ordered W0.5Mo0.5Te2 in #8 by LDA (remark: doubtful: it includes the strain energy of another functional's geometry) → ΔHf -0.17 eV/atom
NbWS4 in #187 by PBE (remark: doubtful: it includes the strain energy of another functional's geometry) → ΔHf -0.94 eV/atom
Bi2Sb2SeTe5 in #8 by r²SCAN+D3(BJ) (remark: doubtful: it includes the strain energy of another functional's geometry) → ΔHf -0.22 eV/atom
Rb4NiO3 in #2 by PBE+U → ΔHf -1.23 eV/atom